DFT results

We ran HISS on an O vacancy with added N near the interface of SiO2 on the polar faces of 4H-SiC (0.9 Å into the amorphous SiO2 from interface 1, the Si face, (0001), of 4H-SiC against SiO2) (remark: one site in one model; its rebonding leaves an atom further out short of a bond; not checked against measurements) and found that its E_bind of N (isolated-atom reference, positive = stable against loss of the atom), same charge +2 with and without the atom is 3.87 eV, its E_bind of N (isolated-atom reference, positive = stable against loss of the atom), same charge +1 with and without the atom is 5.30 eV and its energy gained on binding a free N atom with the Fermi level at the top of the 4H-SiC valence band is 4.02 eV. We ran DFT (r2SCAN) on an O vacancy with added N near the interface of amorphous ZrO2 on amorphous Al2O3 (0.1 Å into the amorphous Al2O3 from interface 1) (remark: one site in one model; the defect moves or rebonds away from this site; includes a wider rearrangement of the stack; not checked against measurements) and found that its energy gain on capture of a free N atom (positive if bound), Fermi level at the a-ZrO2 conduction band minimum is 8.47 eV.